Computed values

BaAl2Te4 (I422, No. 97) was studied in hybrid DFT (HSE06), where its calculated band gap equals 2.24 eV.